First-principles data

compound & case & functional & remark & Si(attacked)–Si(leaving) distance [Å] & interatomic distance from the attacked Si center to the Br of the reacting molecule [Å] & distance of the transferred hydrogen atom from the molecule's bromine atom [Å] & separation between the departing silicon and the hydrogen being transferred [Å] \\
\hline
amorphous Si40C44H60 (SiC:H, [H] = 42 at.%) & reaction Si-Si + HBr → Si-Br + H-Si of one molecule with one Si-Si bond, at one 2.31 Å bond picked as typical, with the attacked Si bonded to 1 H, 2 C and 1 Si, and the leaving Si to 2 C and 2 Si at angles of 103°, 113° and 114° to the bond, in the product & r2SCAN+rVV10 & the glass is a bond-switching model & 3.51 & 2.20 & 3.07 & 1.46 \\